Computed values

| Formula | Space group | Case | Method | Remark | Result |
|---|---|---|---|---|---|
| Sn5Ge4Si | Cm, No. 8 | point defect V(Sn)^{×} (site 1 of 5), 30-atom simulation cell, with respect to the elemental phases | LDA | doubtful: it includes the strain energy of another functional's geometry | energy of formation 2.57 eV |
| MgZn6O7 | Cm, No. 8 | - | BEEF-vdW | - | calculated largest eigenvalue gap in the neighborhood of the Fermi level 1.208 eV; calculated occupied-unoccupied gap 1.208 eV |